compound & symmetry & method & remark & result \\
\hline
lillianite Pb$_{3}$Bi$_{2}$S$_{6}$ & - & RPBE & it relaxed far from the starting structure & energy of formation -0.41 eV/atom \\
Li$_{3}$NiCoMnO$_{6}$ & C2 & revPBE & in its own antiferromagnetic order & net moment 0.00 μB/atom \\